Calculated properties

[LDA on r2SCAN+rVV10 geometries] Pmn21-HfO2 (polar orthorhombic) as a freestanding (100) slab 8 cation layers thick, indexed with a = 3.4 Å, b = 5.1 Å, c = 3.8 Å, coverage of 3 H2O per 39 Å² on each surface (remark: not checked against measurements; sensitive to the arrangement of H): absolute vacuum-level difference between the two surfaces = 0.00 eV